First-principles data

Ru(0001) (bare) versus the hydroxylated monoclinic ZrO2(-111) surface (4.5 bridging OH groups per nm²), initial uptake of tricarbonyl(trimethylenemethane)ruthenium after the inhibitor acetic acid (100 Pa; a full layer wherever it stays), precursor at 10 Pa
functional: transition-state theory on rev-vdW-DF2//r²SCAN+rVV10 (no better than guessing on published processes)
remark: this method missed its lab check on sticking probabilities; first steps on ideal surfaces, not a film's selectivity; this approach missed its lab check on selectivity; uptake on Ru(0001) is rough; uptake on ZrO2 may be too low
log10[uptake rate on Ru(0001) / uptake rate on ZrO2] at 150 °C: -5.6
log10[uptake rate on Ru(0001) / uptake rate on ZrO2] at 250 °C: -4.6
log10[uptake rate on Ru(0001) / uptake rate on ZrO2] at 350 °C: -4.0